the aqueous reaction H2O + Ge(OH)3(SGeH3) → Ge(OH)4 + SH(GeH3), undissociated molecules at 1 mol/L in pure water, no explicit solvent by ωB97M-V/C-PCM//B3LYP-D4 (remark: checked against only a few measurements) -> ΔG at 25 °C -1.7 kJ mol⁻¹
splitting of surface-bound SiClF2 into surface-bound SiClF and one fluorine adatom on the nickel/silicon-terminated (010) face of NiSi (b the shortest axis, c the longest) by r2SCAN+rVV10//rev-vdW-DF2 (remark: not checked against measurements) -> ΔE_r (each adsorbed species calculated separately) -0.67 eV
bare TiN(100), reaction MoO2Cl2 → MoO2Cl* + Cl* at a full inhibitor layer of pivalic acid (bound by tBuCOOH → C5H9O2* + ½ H2; 3.9 per nm²), 1.78 nm² cell by r2SCAN+rVV10 (remark: not checked against measurements; a product has no bond to the surface, and might desorb; the reference layer relaxed to a lower form) -> reaction energy to the adsorbed products, relative to the separated reactants 0.58 eV
the reaction cyclo[CH(SiCl3)CHCHCHCH]* → cyclo[CH(SiCl2)CHCHCHCH]* + Cl* on Co/Si-terminated CoSi(100) by rev-vdW-DF2 (remark: DFT didn't follow the whole path) -> Si-Cl separation at the saddle point for the dissociating bond 2.23 Å, ν‡ (magnitude of the imaginary frequency, fixed slab) 92 cm⁻¹, net charge on the adsorbate at the saddle point (Bader partitioning) -0.56 e, ZPE(TS) − ZPE(reactant state) -0.03 eV
W atom inserted into amorphous TaN, relaxation started from the biggest holes in the network, averaged over sites by PBEsol on r2SCAN geometries (remark: not checked against measurements; a learned potential made the glass; the glass settled further at some sites) -> solution energy with bulk tungsten as the reference state 0.78 eV
2H-AlN, Ge-on-N substitution, charge 0, spin 1/2, about C1 symmetry, nucleus: N with 4 Al at 1.87 to 1.89 Å, 3.13 Å from the atom with the most spin, mean of 2 alike by PBEsol on HSE06 geometries -> ¹⁴N Fermi contact hyperfine constant 4.70 MHz, axial part b of the ¹⁴N hyperfine interaction (A∥ = a_iso + 2b) 1.65 MHz, quadrupolar coupling constant C_Q for nitrogen-14 -0.51 MHz, net spin within the atom's Voronoi cell 0.033 electrons
zinc-blende SiGe (space group F-43m, no. 216), interstitial F atom, ordered-alloy cell, N↑ − N↓ equivalent to 0 μB with defect charge +1 and 1 μB with defect charge 0 by DD-r2SCAN (remark: the same atoms are lower as another defect; one charge is never the lowest (negative U); such barriers missed their lab check, and real ones can be far lower) -> Marcus barrier for electron capture in charge state +1 0.00 eV, classical h⁺ capture barrier (CCD curve crossing, q_initial = 0) 0.20 eV, Marcus activation energy for hole capture by the defect in charge state 0 0.27 eV
amorphous HfO2 on amorphous Al2O3, Hf atom (bonded to 7 O at 1.97 to 2.50 Å; 3.4 Å from the defect's centre; 1.0 Å into the amorphous HfO2 from the interface) at interstitial H (charge +1; 1.9 Å into the amorphous Al2O3 from the interface) in a stack by PBEsol ΔSCF on HSE06 geometries (remark: atoms' shifts narrowly missed their lab check; one small model of the interface; the frozen core made Hf's shifts 21% too large in test molecules) -> Hf 4f core-level shift with respect to the mean binding energy in the interior of a-HfO2 without the defect 0.58 eV, initial-state contribution to the Hf 4f core-level shift relative to the mean line position inside defect-free amorphous HfO2 0.49 eV, final-state shift ΔE_FS(Hf 4f) vs. the mean line inside a-HfO2 without the defect 0.09 eV
Ti(CH2)Cl3 adsorbate on γ-phase TiAl(110) with Al termination by rev-vdW-DF2 -> longest C–H bond in the adsorbed species 1.13 Å, longest Ti–Cl bond in the adsorbed species 2.58 Å
gas-phase reaction WO2(NMe2)2 → WO2(NMe2) + NMe2 by PBE0-D3(BJ) -> W-N bond length to the leaving ligand in the reactant 1.936 Å, total Wiberg-Mayer bond order to the dissociating ligand 0.94, k_rel (relaxed force constant) of the bond undergoing dissociation 415 N/m, Bader fragment charge of the leaving ligand before dissociation -0.42 e, electronic dissociation energy to unrelaxed fragments 392 kJ mol⁻¹
gaseous Pt(OH)2, name: dihydroxoplatinum by ωB97M-V//ωB97X-D3(BJ) (remark: a ground state's spin is unsure; spin-contaminated) -> energy change on structural relaxation of the cation after vertical ionization -0.26 eV
La_Hf in the TiN(001)–m-HfO2(010)–TiN(001) capacitor stack, interface 1, 2.8 Å from the electrode's outermost plane, site with 7 O neighbours, 9.4×10¹³ per cm² by HSE06 (remark: one site in one model; a hybrid's energy for a metal is a doubtful reference; not checked against measurements) -> ΔE_form (Fermi level of the electrode, dhcp La and hcp Hf reference phases) -0.22 eV
Ni2Al3 (space group P-3m1), Co on Al's site, the 2d Al site by RPBE + defect scattering theory (remark: not checked against measurements; may not be converged with the cell's size; the functionals differ widely) -> isotropic average of the dilute-limit defect resistivity per at.% 32.7 μΩ cm per at.%
gas-phase dissociative electron attachment e⁻ + GeMe3(CH2Ph) → GeMe2(CH2Ph)⁻ + CH3 by ωB97M-V//ωB97X-D3(BJ) (remark: not checked against measurements) -> thermochemical threshold at 0 K 1.91 eV
the reaction CCHC(CC)CHCHCC* → CCHCCHCHCC* + C2* on Ru(0001) by harmonic transition-state theory on optB88-vdW//rev-vdW-DF2 (remark: the same calculation in rev-vdW-DF2 missed its lab check on barriers) -> log10 of the forward rate coefficient in s⁻¹ at 200 °C 0.6, log10 of the forward rate coefficient in s⁻¹ at 300 °C 2.9, log10 of the forward rate coefficient in s⁻¹ at 400 °C 4.4, log10 k_b (s⁻¹ per site, unit coverages) at 300 °C 3.6
w-Al0.75Sc0.25N with Zn at 18.8% of the metal sites and charge-balancing vacancies at 6.25% of the N sites, cell and ions relaxed to zero stress, one Al27Sc12Zn9N45 SQS cell, single ferroelectric domain by HSE06 (remark: not checked against measurements) -> elastic modulus C11 260 GPa, elastic modulus C12 125 GPa, elastic modulus C13 109 GPa, elastic modulus C33 188 GPa, elastic modulus C44 82 GPa